{"formula": "tetragonal SmZn2Ge2", "sg": "I4/mmm", "case": "on the lattice of SmAg2Ge2", "xc": "DFT-PBEsol", "mean distance to the nearest neighbour [Å]": 2.703, "mean distance from the Zn site to its 4 nearest neighbours [Å]": 2.577}